Simulation summary

With HSE06 on r2SCAN geometries, we obtain for an H on metal at interstitial H (charge -1) in amorphous 1:4:1 indium-gallium-zinc oxide (remark: such values missed their lab check, which had only other elements; a learned potential made the glass; some sites include a lasting rearrangement of the glass; most sites probably have a lower form) an unsigned quadrupolar coupling C_Q of the ²H nucleus, average of 32 sites of 0.069 MHz, a lower end of the range of ²H C_Q magnitudes at 32 sites of 0.032 MHz, a maximum magnitude of the ²H quadrupolar coupling constant C_Q over 32 sites of 0.119 MHz, a site-to-site variation in the absolute ²H quadrupole coupling constant C_Q (1σ, 32 sites) of 0.022 MHz, a mean magnitude of the nuclear quadrupole coupling constant C_Q of ²H over the 6 sites bonded to 1 Ga of 0.076 MHz and a mean magnitude of the nuclear quadrupole coupling constant C_Q of ²H over the 7 sites bonded to 2 Ga of 0.092 MHz. Calculations on a hydroxyl's H at interstitial H (charge -1; with two electrons trapped on metals) in a-InGaZnO4 at a low density of 4.75 g/cm³ with HSE06 on r2SCAN geometries (remark: such values missed their lab check, which had only other elements; a learned potential made the glass; some sites may ionize in a larger cell; some sites aren't minima in HSE06; some sites include a lasting rearrangement of the glass; most sites are probably less stable than at charge +1) yield an unsigned quadrupolar coupling C_Q of the ²H nucleus, average of the 7 sites where its oxygen atom has bonds to 1 In and 1 Zn of 0.261 MHz and an unsigned quadrupolar coupling C_Q of the ²H nucleus, average of the 4 sites where its oxygen atom has bonds to 1 In and 2 Zn of 0.294 MHz. Calculations on a hydroxyl's H at interstitial H (charge -1; with two electrons trapped on metals) in a-GaZnO (Ga:Zn = 2:1) with HSE06 on r2SCAN geometries (remark: such values missed their lab check, which had only other elements; a learned potential made the glass; some sites may ionize in a larger cell; some sites aren't minima in HSE06; most sites include a lasting rearrangement of the glass) yield an unsigned quadrupolar coupling C_Q of the ²H nucleus, average of the 10 sites where its oxygen atom has bonds to 1 Ga and 2 Zn of 0.229 MHz.